compound	space group	system	method	electron effective mass [m_e]
TiPbLa2O6	R-3	+3.6% biaxial strain in the (0001) plane	PBE	2.49
Ti3SrBa2O9	Cmmm	-2% biaxial strain in the (001) plane	PBEsol	0.55